Calculated properties

With DFT-LDA, we obtain for Sn$_{2}$GeSi$_{5}$ (P3m1, #156) a heat of formation of 0.13 eV atom⁻¹.

Calculations on Ti2SnN (R3m) with r2SCAN+D3(BJ) yield a heat of formation of -1.21 eV atom⁻¹.

Calculations on Pt$_{2}$NaS$_{3}$ (R-3m, #166) with vdW-DF2 yield a heat of formation of -0.78 eV atom⁻¹.

With r2SCAN meta-GGA, we obtain for BaAgSbSe3 (P21/m) a heat of formation of -0.94 eV atom⁻¹.

With WC, we obtain for LiAuK$_{2}$S$_{2}$ (C2/m, #12) (remark: doubtful: it includes the strain energy of another functional's geometry) a heat of formation of -0.91 eV atom⁻¹.

Calculations on Ru$_{2}$W$_{2}$Ta (I4/mmm, #139) with PBEsol+SOC (remark: doubtful: it includes the strain energy of another functional's geometry) yield a heat of formation of 0.15 eV atom⁻¹.

Calculations on CuRbSe (P-6m2, #187) with r2SCAN meta-GGA yield a heat of formation of -0.79 eV atom⁻¹.

With DFT (PBEsol), we obtain for NiIrTiGe (I-4m2, #119) a heat of formation of -0.59 eV atom⁻¹.

With HSE06 hybrid DFT, we obtain for ZnCu7 (Fm-3m) (remark: doubtful: it includes the strain energy of another functional's geometry) a heat of formation of -0.03 eV atom⁻¹.

With vdW-DF3-opt1, we obtain for SnZrHfS$_{6}$ (R3, #146) a heat of formation of -1.27 eV atom⁻¹.

Calculations on ScRbSbH (P3m1, #156) with RPA@r2SCAN yield a heat of formation of -0.56 eV atom⁻¹.

Calculations on Sr$_{3}$K$_{3}$P$_{2}$Sb (P-62m, #189) with mBEEF yield a heat of formation of -0.66 eV atom⁻¹.

Calculations on AlZnAuTi (F-43m, #216) with AM05 yield a heat of formation of -0.29 eV atom⁻¹.

With r2SCAN meta-GGA, we obtain for ZnEuSi (P6$_{3}$/mmc, #194) a heat of formation of -0.60 eV atom⁻¹.

Calculations on LaSb$_{2}$B$_{2}$N (I4/mmm, #139) with HSE06 hybrid DFT (remark: doubtful: it includes the strain energy of another functional's geometry) yield a heat of formation of -0.06 eV atom⁻¹.

With PET-OMat-S (machine-learned potential), we obtain for SnMg$_{3}$K$_{2}$P$_{4}$ (C222, #21) a heat of formation of -0.52 eV atom⁻¹.

With PET-OMAD-S (machine-learned potential), we obtain for In$_{2}$SbPS$_{6}$ (Pmn2$_{1}$, #31) a heat of formation of -0.37 eV atom⁻¹.

Calculations on Na$_{3}$K$_{3}$O$_{2}$S (Cm, #8) with DFT (PBEsol) yield a heat of formation of -1.08 eV atom⁻¹.

With SOGGA, we obtain for SnPtGe (F-43m) a heat of formation of -0.41 eV atom⁻¹.

Calculations on IrPbLiH$_{6}$ (F-43m, #216) with DFT (PBEsol) yield a heat of formation of -0.19 eV atom⁻¹.

With r2SCAN meta-GGA, we obtain for HfLi$_{2}$Sr$_{2}$Se$_{5}$ (C2/m, #12) a heat of formation of -1.83 eV atom⁻¹.

With DFT (PBEsol), we obtain for RhRbSe$_{2}$ (R-3m, #166) a heat of formation of -0.71 eV atom⁻¹.

With WC, we obtain for Si$_{5}$CGe$_{4}$ (R3m, #160) (remark: doubtful: it includes the strain energy of another functional's geometry) a heat of formation of 0.24 eV atom⁻¹.

With r2SCAN+rVV10, we obtain for PbMoO$_{2}$ (C2/m, #12) a heat of formation of -1.36 eV atom⁻¹.